Computed values

Compound	Space group	System	Method	Result
W2Mo2S5Se3	Pm	-	GFN1-xTB (tight binding)	volume per atom 18.0 Å3/atom
SnWO5	Pm	5 GPa	DFT-PBE	volume per atom 13.2 Å3/atom
BaCdMgTeO6	F-43m	-	DFT (r2SCAN)	CBM effective mass 0.26 m0
zinc-blende SiGe	F-43m	-	DFT-PBE	B0 74 GPa